Simulation summary

| Crystal | Symmetry | Case | Functional | Remark | ΔE_sub [eV] |
|---|---|---|---|---|---|
| Si₅CGe₄ | P1 | P_{Ge} (site 4 of 4), 1 in every 12 substituted | r2SCAN | doubtful: the cells may differ in a second way, such as a distortion that only some of them made, so their differences needn't come from the stated change | -0.14 |
| Hf4N5 | I4/m | B substituting for N (4-fold site), 1 in 20 | BEEF-vdW | doubtful: it includes the strain energy of another functional's geometry | 4.05 |
| La-Cu-Al compound La₃Cu₄Al₄ | I4̄2m | Au_{Cu}, 1 in every 12 substituted | r2SCAN | - | -1.12 |
| Sc-Cu-Ga compound ScCu₅Ga₇ | Cm | Si_{Ga} (next to 4 Cu, 9 Ga and 1 Sc), 1 in every 14 substituted | SG4 | doubtful: it includes the strain energy of another functional's geometry | 0.35 |
| Pd-Zn compound PdZn₇ | Fm3̄m | In_{Zn} (next to 12 Zn), 1 in every 28 substituted | PBEsol | doubtful | 0.87 |
| Zr5NiSb3 | P63/mcm | Zn substituting for Ni, 1 in 4 | r2SCAN | - | -0.15 |
| calcium tin oxide (Ca₆SnO₈) | Fm3̄m | S_{O} (6-fold site), 1 in every 16 substituted | LDA | doubtful: it includes the strain energy of another functional's geometry | 4.11 |
| eta2-CuAl | C2/m | Hg_{Al} (next to 5 Al and 6 Cu), 1 in every 15 substituted | HSE06 | - | 0.66 |
| TiTaW | P3m1 | Mn substituting for Ta, 1 in 9 | MACE-MPA-0 (machine-learned potential) | - | -0.13 |
| cesium ytterbium sulfide (CsYbS₂) | P6₃/mmc | P_{S}, 1 in every 16 substituted | SOGGA | doubtful: it includes the strain energy of another functional's geometry | 3.54 |
| CN | Pnnm | Al substituting for N, 1 in 16 | r2SCAN+D3(BJ) | doubtful: it includes the strain energy of another functional's geometry | 4.16 |
| rubidium zinc phosphide (RbZn₄P₃) | R3̄m | S_{P} (4-fold site), 1 in every 12 substituted | PBEsol | - | -0.80 |
| PdTl₂Cl₃Br | Amm2 | Pb_{Tl}, 1 in every 8 substituted | r2SCAN | - | 0.20 |
| ordered W₀.₈₇₅Mo₀.₁₂₅ | R3̄m | Ta_{Mo}, 1 in every 4 substituted | PBEsol | doubtful | -0.50 |
| barium cobalt oxide (Ba₅Co₅O₁₄) | P3̄m1 | S_{O} (site 1 of 3), 1 in every 14 substituted | mBEEF | doubtful: it includes the strain energy of another functional's geometry | 2.06 |
| ZrHfCTe | P6₃mc | P_{Te}, 1 in every 8 substituted | PET-MAD-S 1.6 (machine-learned potential) | - | -0.57 |